Computed values

Ca5Au2N4 (space group No. 130)
functional: hybrid DFT (HSE06)
theoretical smallest direct band-gap energy Eg,dir: 1.16 eV
theoretical band gap in the presence of spin-orbit coupling: 1.07 eV
theoretical minimum vertical band gap in the presence of SOC: 1.10 eV

KIn2Br3 (space group No. 139)
functional: hybrid DFT (HSE06)
theoretical smallest direct band-gap energy Eg,dir: 2.19 eV
theoretical band gap in the presence of spin-orbit coupling: 2.15 eV

LiTl4I5 (space group No. 166)
functional: hybrid DFT (HSE06)
theoretical smallest direct band-gap energy Eg,dir: 2.74 eV
theoretical band gap in the presence of spin-orbit coupling: 1.88 eV
theoretical minimum vertical band gap in the presence of SOC: 2.37 eV

AgZrBr6 (space group No. 12)
functional: r²SCAN+rVV10
theoretical smallest direct band-gap energy Eg,dir: 0.42 eV

CsYCdS3 (space group Cmcm)
functional: hybrid DFT (HSE06)
theoretical smallest direct band-gap energy Eg,dir: 3.84 eV
theoretical band gap in the presence of spin-orbit coupling: 3.73 eV

KBOF2 (space group No. 14)
functional: hybrid DFT (HSE06)
theoretical smallest direct band-gap energy Eg,dir: 8.11 eV
theoretical band gap in the presence of spin-orbit coupling: 8.11 eV

Tl2Ag2MnO6 (space group No. 12)
functional: DFT (r2SCAN)
theoretical smallest direct band-gap energy Eg,dir: 0.48 eV
theoretical band gap in the presence of spin-orbit coupling: 0.40 eV

C11H9N3O (space group No. 2)
functional: hybrid DFT (HSE06)
theoretical smallest direct band-gap energy Eg,dir: 3.53 eV
theoretical band gap in the presence of spin-orbit coupling: 3.49 eV